[PBEsol (partly with r2SCAN force constants) + T-matrix] ZnO, P dopant on a Zn site, charge state +3 (remark: not checked against measurements; the defect's scattering is probably a little low; a charged defect's resonance can depend on the cell's size): lowest phonon resonance frequency (sharp or broad resonance) in the scattering phase shifts = 2.0 THz
[HSE06 (partly with r2SCAN force constants) + T-matrix] AlN, In dopant on an Al site, neutral charge state (remark: not checked against measurements): lowest phonon resonance frequency (sharp or broad resonance) in the scattering phase shifts = 4.0 THz
[HSE06 (partly with r2SCAN force constants) + T-matrix] InP, Cl dopant on a P site, charge state +2 (remark: not checked against measurements; the defect's scattering is probably a little low; a charged defect's resonance can depend on the cell's size): lowest phonon resonance frequency (sharp or broad resonance) in the scattering phase shifts = 1.7 THz
[r2SCAN + T-matrix] 4H-SiC, V_Si, 4H, hexagonal Si site, charge state +2 (remark: not checked against measurements; the defect's scattering is probably a little low; a charged defect's resonance can depend on the cell's size; the change in the bonds probably reaches beyond the atoms calculated; a lower structure may have been missed; this charge state may not be the stable one; sensitive to a small gap between the defect's levels): lowest phonon resonance frequency (sharp or broad resonance) in the scattering phase shifts = 12 THz
[r2SCAN + T-matrix] diamond cubic Si (Fd-3m), Ba on Si's site, charge +1, 1 unpaired electron, Ba relaxed off the site (remark: not checked against measurements; leaves out scattering by the defect's spin or reorientation; rough, as an atom is too loosely held to be harmonic): lowest phonon resonance frequency (sharp or broad resonance) in the scattering phase shifts = 0.65 THz
[PBEsol (partly with r2SCAN force constants) + T-matrix] C (Fd-3m), As at an interstitial site, defect charge +2, spin magnetic moment 1 μB (remark: not checked against measurements; leaves out scattering by the defect's spin or reorientation; from a small supercell, whose images affect the defect strongly): lowest phonon resonance frequency (sharp or broad resonance) in the scattering phase shifts = 6.3 THz
[HSE06 (partly with r2SCAN force constants) + T-matrix] zinc-blende GeSi, In dopant on a Ge site, ordered host, defect in charge state -1 (remark: not checked against measurements; the real, disordered material conducts heat much less well): lowest phonon resonance frequency (sharp or broad resonance) in the scattering phase shifts = 2.4 THz
[r2SCAN + T-matrix] alpha-Al2O3, Hf dopant on an Al site, electrically neutral, paramagnetic with 1 unpaired e⁻ (remark: not checked against measurements; leaves out scattering by the defect's spin or reorientation): lowest phonon resonance frequency (sharp or broad resonance) in the scattering phase shifts = 3.2 THz
[PBEsol (partly with r2SCAN force constants) + T-matrix] GaN, Si at an interstitial site, charge state +4 (remark: not checked against measurements; the defect's scattering is probably a little low; a charged defect's resonance can depend on the cell's size): lowest phonon resonance frequency (sharp or broad resonance) in the scattering phase shifts = 2.7 THz
[r2SCAN + T-matrix] Ge, Er substitutional, charge state +1, Er relaxed off-center (remark: not checked against measurements; rough, as its electronic state depends on the k-points; sensitive to a small gap between the defect's levels; its structure depends on the supercell's size): lowest phonon resonance frequency (sharp or broad resonance) in the scattering phase shifts = 1.1 THz
[PBEsol (partly with r2SCAN force constants) + T-matrix] AlSb, La dopant on an Al site, charge q = 0, off-site relaxation of La, quasi-interstitial beside the vacant site (remark: not checked against measurements): lowest phonon resonance frequency (sharp or broad resonance) in the scattering phase shifts = 1.1 THz
[HSE06 (partly with r2SCAN force constants) + T-matrix] rutile SnO2 (P42/mnm), Se on O's site, neutral, Se relaxed off the site (remark: not checked against measurements): lowest phonon resonance frequency (sharp or broad resonance) in the scattering phase shifts = 2.7 THz